{"compound": "titanium", "space_group": "Cmmm, no. 65", "system": "Sc substitutional (14-fold site), under +3% of biaxial strain in the (10-10) plane, 1 in 36", "method": "GGA-PBE", "substitution energy E_sub [eV]": 0.1}
{"compound": "SnMoS4", "space_group": "P-6m2", "system": "Hf substituting for Sn, under -2% of biaxial strain in the (0001) plane, 1 in 4", "method": "PET-OMat-S (machine-learned potential)", "remark": "doubtful: it includes the strain energy of another functional's geometry", "substitution energy E_sub [eV]": -4.2}
{"compound": "ZnAl intermetallic", "space_group": "R-3m, no. 166", "system": "substitutional Si impurity at the Al site, 1 in 16", "method": "PET-OMat-S (machine-learned potential)", "substitution energy E_sub [eV]": 0.6}
{"compound": "Pb3SSeTe", "space_group": "P3m1, no. 156", "system": "substitutional Bi impurity at the Te site, 1 in 4", "method": "rev-vdW-DF2", "substitution energy E_sub [eV]": 1.7}